First-principles data

Crystal	Space group	Functional	Remark	CBM effective mass [m_0]
triclinic NaBr<sub>3</sub>	P-1, no. 2	r2SCAN+SOC	doubtful	0.36
orthorhombic Cu<sub>2</sub>CdSnS<sub>2</sub>Se<sub>2</sub>	Fmm2, no. 42	HISS+SOC	-	0.15
orthorhombic InGa<sub>2</sub>Sb<sub>3</sub>	C222, no. 21	HSE06	-	0.02
Sr5MgS6	C2/m	PBEsol	doubtful	0.42
trigonal SrGaAs	P3m1, no. 156	PBEsol	doubtful: the gap is so narrow that the bands may be inverted	0.30
RbSr2O6At	R-3	PBEsol	-	0.67
NaBeP	P4/nmm	PBEsol+SOC	doubtful	0.42
CsMgAuSe2	Cmme	r2SCAN+SOC	-	0.41
BaIn2Te4	P4/nbm	r2SCAN	doubtful	0.27
orthorhombic Rb<sub>4</sub>Li<sub>2</sub>BiSb	Amm2, no. 38	HSEsol	-	0.15
CsCdAs	P4/nmm	LAK	-	0.25
rhombohedral ordered Mg<sub>0.25</sub>Hg<sub>0.25</sub>Zn<sub>0.5</sub>S	R3m, no. 160	LDA	-	0.13
monoclinic Fr<sub>3</sub>At<sub>2</sub>IBr<sub>3</sub>Cl<sub>3</sub>	Cm, no. 8	r2SCAN	-	0.86
monoclinic Mg<sub>2</sub>SnGe<sub>2</sub>O<sub>8</sub>	C2/m, no. 12	PBEsol	-	0.31
tetragonal NaCu<sub>2</sub>VSe<sub>4</sub>	P-42m, no. 111	BLYP	-	3.00
tetragonal K<sub>3</sub>H<sub>2</sub>F	I4/mmm, no. 139	HSE06	-	0.80